First-principles data

a polar Pca2_1 Hf0.5Zr0.5O2(001) slab between the (110) faces of two molybdenum electrodes shorted together (8 cation planes thick, ordered alloy, bcc Mo strained to fit the film, abrupt single-domain model, polarization counted from cubic fluorite, with 1 O removed for each outermost cation at its top interface, polarized away from the top interface) was studied in RPBE on r2SCAN+rVV10 geometries (remark: the same calculation in HSE06 missed its lab check), where its n-type Schottky barrier with polarisation pointing away from the interface equals 1.22 eV, its Schottky barrier for electrons ΦBn (P toward the contact) equals 1.37 eV, its p-type SBH (polarization away from the interface) equals 2.93 eV and its p-type SBH (polarization into the interface) equals 2.78 eV.